Simulation summary

- AuSi$_2$ (I4/mmm): r2SCAN meta-GGA volume 17.2 Å³ per atom
- MgIrRhAl (F-43m): SOGGA (remark: without LO-TO splitting) top optical phonon 364 cm⁻¹